Calculated properties

[RPBE ΔSCF on r2SCAN+rVV10 geometries] bare Ru(0001) surface, Ru atom (bonded to 10 C) of intact adsorbed Ru(EtCp)2, surface coverage 0.99 nm⁻² (remark: its lab check passed, but had no case like this; at best metastable, as a reacted form is lower; a charge-transfer final state, so the main line may lie higher; less sure for a transition metal in a compound): Ru 3d5/2 binding energy (referenced to the Fermi level, calibrated to one measured line) = 280.33 eV, Ru 3d5/2 relative binding energy (substrate line set to zero) = 0.33 eV